Within r2SCAN+rVV10, antiperovskite ZnFe3C is found to have a density of states within about 0.4 eV of the Fermi energy of 0.794 states/eV per atom, a spin polarization around the Fermi energy of -56.77 % and a maximum atom-resolved spin moment of 2.384 μ_B.
The (10-11) surface of Mg7In2 in P-31m (8.1 Å film) was studied in DFT-PBEsol, where its density of states within about 0.2 eV of the Fermi energy equals 0.435 states/eV per atom.
Within DFT-r2SCAN, the (0001) facet of Mn2MgF6 in R-3 (d_slab = 5.1 Å) is found to have a net magnetic moment μ of 1.11 μ_B/atom.
Within DFT-PBEsol, the (100) surface of LaRu2GeSi in I4mm (4.2 Å film) is found to have a density of states within about 0.2 eV of the Fermi energy of 0.858 states/eV per atom.
Within TM, Se substituting for Te in Sc2Pd8Te in P4/mmm (1 in 4) is found to have a density of states within about 0.4 eV of the Fermi energy of 0.322 states/eV per atom.
Within DFT-r2SCAN, AlNi4Sr2Ge3 in P-4m2 is found to have a lattice parameter a of 4.142 angstrom and a c of 10.09 angstrom.
AlTa2Hf3C2 in Cm was studied in DFT-PBEsol, where its density of states within about 0.4 eV of the Fermi energy equals 0.570 states/eV per atom.
The (001) facet of CrHfSi in Pnma (d_slab = 11.7 Å) was studied in DFT-r2SCAN, where its mean distance to the closest neighbouring atom equals 2.492 angstrom, its separation of the film's two opposite outermost atomic planes equals 10.35 angstrom and its minimum interatomic distance equals 2.376 angstrom.